Q: What does r2SCAN+rVV10 give for Br2 Fe2 O4 Sr3 (No. 139) (at the lattice parameters of Sr$_3$Fe$_2$O$_4$Cl$_2$)?
A: The net magnetic moment is 0.68 μB/atom.

Q: What does HSE06 give for O2 V1 (No. 62)?
A: The calculated band gap is 1.63 eV.
In experiments on O2 V1 (monoclinic M1, P21/c), the band gap is 0.7 eV (approximate, insulating phase below 68 C).